DFT results

formula, system, method, remark, system potential energy measured from that of the unperturbed target and the free projectile [eV]
clean W(100) surface, "one impact of a neutral 15 eV He atom, incident along the normal, on a line that passes 1.86 Å from W at the top and 1.99 Å from W at the top, slab at 0 K, at the moment of the greatest force on the projectile", r²SCAN+rVV10 on r²SCAN geometries, "not checked against measurements; one trajectory, not a mean", 14.02
fluorine-terminated silicon (100) in the 2×1 reconstruction (one F at each end of every dimer), "one impact of a neutral 35 eV Ar atom, incident along the normal, aimed at a point 0.1 Å from the highest Si atom, on a line that passes 0.59 Å from F 1.5 Å above the top and 0.10 Å from Si at the top, slab at 0 K, at the moment of the greatest force on the projectile", PBEsol on r²SCAN geometries, "not checked against measurements; one trajectory, not a mean", 10.94